Computed values

- Ir2Cr in Cmcm: SevenNet-0 (machine-learned potential) G_Hill 55.85 GPa, Young's modulus (Voigt–Reuss–Hill average) 157.6 GPa, Poisson's ratio (Voigt–Reuss–Hill average) 0.411, longitudinal sound speed in the polycrystalline material 4.581 km/s, transverse wave speed cT in a polycrystalline solid 1.779 km/s, Debye temperature derived from elastic moduli 251.0 K
- Ag2CdSiSe4 in I-42m: PET-MAD-S 1.6 (machine-learned potential) G_Hill 14.58 GPa, Young's modulus (Voigt–Reuss–Hill average) 39.99 GPa, C11 62.98 GPa, C12 46.17 GPa, C13 44.70 GPa, C33 69.31 GPa